Calculated properties

Mo2Pd4Pt3 in P-1
functional: DFT-r2SCAN
formation energy from the elements: -0.18 eV per atom

Al1 Se6 Y3 in Cmc2₁, No. 36
functional: r2SCAN+rVV10
formation energy from the elements: -1.89 eV per atom

Ga1 Mg2 Rh5 Si2 in P4/mbm, No. 127
functional: DFT-r2SCAN
formation energy from the elements: -0.79 eV per atom

Al1 Sc1 Zn1 Zr1 in P4mm, No. 99
functional: DFT-r2SCAN
formation energy from the elements: -0.42 eV per atom

Ge2 Nb2 Ti1 in P4/mbm, No. 127
functional: DFT-r2SCAN
formation energy from the elements: -0.61 eV per atom

Hf3 Zn8 Zr1 in P3m1, No. 156
functional: DFT-r2SCAN
formation energy from the elements: -0.30 eV per atom

Ru1 Sc10 Zn3 in P6₃/mmc, No. 194
functional: DFT-r2SCAN
formation energy from the elements: -0.30 eV per atom

Bi1 Cl6 Cu1 Tl1 in C2, No. 5
functional: r2SCAN+rVV10
formation energy from the elements: -1.05 eV per atom